Within r²SCAN, Ti2ReZn [P4/mmm] is found to have a theoretical band gap of 0.0 eV.
Ge1 Se2 Te3 Y6 [C2/m, No. 12] was studied in r2SCAN+rVV10, where its nearest neighbours (Y–Ge) equals 2.81 Å, its nearest neighbours (Y–Se) equals 2.89 Å and its nearest neighbours (Y–Te) equals 3.10 Å.
Ba3 Fe2 Gd1 O9 [P3m1, No. 156] was studied in r2SCAN+U, where its other spins edge below the valence band top equals 0.71 eV and its other spins edge above the conduction band bottom equals 0.20 eV.
Within r²SCAN, Hf1 Rh2 Sc1 [Fm-3m, No. 225] is found to have a mean Bader charge (Sc) of 1.59 e, a mean Bader charge (Hf) of 1.61 e and a mean Bader charge (Rh) of -1.60 e.